Formula; Symmetry; Case; Functional; Remark; E_f [eV]
ordered Hf0.375Zr0.5Ti0.125N; Cm, No. 8; neutral N vacancy (VN) (site 8 of 8), 48-atom cell, from the pure elements; BEEF-vdW; doubtful: it includes the strain energy of another functional's geometry; 3.1